DFT results

Ga₃InPSb₂As [Pmm2, #25], -2% axial strain in the [001] direction / DFT-HSE06 / longest distance from P to its first shell of neighbours: 2.560 Å / mean transverse strain: 0.645 %